[optB86b-vdW on r2SCAN geometries] tungsten (space group Pm-3n), Zn diffusing interstitially (remark: the same calculation in r2SCAN missed its lab check): maximum saddle-point energy along the path, referenced to the guest atom on a substitutional site = 5.86 eV